Calculated properties

ZnN6 (C2, no. 5) / PET-OMat-S (machine-learned potential) (remark: without LO-TO splitting) / highest-frequency Γ mode without LO–TO splitting: 2314 cm-1
Ba3Sc2ZrO9 (P-3m1, no. 164), +1.5% biaxial strain in the (11-20) plane / MACE-MPA-0 (machine-learned potential) (remark: without LO-TO splitting) / highest-frequency Γ mode without LO–TO splitting: 641 cm-1
CrAu5 (Pmmm, no. 47) / DFT-HSE06 / near-Fermi-level density of states (DOS, window half-width ≈ 0.4 eV): 0.218 states/eV per atom / maximum spin magnetic moment on a single atom: 4.122 μ_B
ordered Cs0.5Rb0.5KAuSb (Pm, no. 6), -1.5% biaxial strain in the (001) plane / DFT-PBEsol / volume: 35.4 Å³ per atom
ordered Ga0.2Al0.8P (I-4, no. 82) / r2SCAN+D3(BJ) / mean electronic dielectric constant ε∞: 7.702 / isotropically averaged refractive index n(λ → ∞): 2.775 / optical anisotropy Δn (ne − no): -0.001
LiBeP (R-3m, no. 166) / DFT-PBEsol / hole effective mass mh* harmonically averaged over directions: 0.335 mₑ / arithmetic mean of the Voigt and Reuss shear moduli: 54.77 GPa / modulus of elasticity (Hill average): 129.7 GPa / elastic constant C11: 165.7 GPa / elastic constant C12: 34.50 GPa
ordered CdGeAs0.5P1.5 (C2, no. 5) / DFT-HSE06 / volume: 23.2 Å³ per atom
AcCuTeO6 (P312), +2.4% shear strain between [11-20] and [0001] / PBEsol0 / net spin moment: 0.22 μB per atom